Q: What does rev-vdW-DF2 give for Al(CH3)F2 adsorbed on Mo(111) (remark: this method missed its lab check on binding energies)?
A: The harmonic free energy of adsorption at 10 Pa (200 °C) is -1.64 eV, the harmonic free energy of adsorption at 10 Pa (300 °C) is -1.35 eV and the harmonic free energy of adsorption at 10 Pa (400 °C) is -1.08 eV.

Task: estimate the optB88-vdW//rev-vdW-DF2 result for CFCOH adsorbed on the Ru(0001) surface (remark: the same calculation in rev-vdW-DF2 missed its lab check on binding energies).
Answer: harmonic free energy of adsorption at 10 Pa (200 °C) -2.95 eV, harmonic free energy of adsorption at 10 Pa (300 °C) -2.66 eV and harmonic free energy of adsorption at 10 Pa (400 °C) -2.38 eV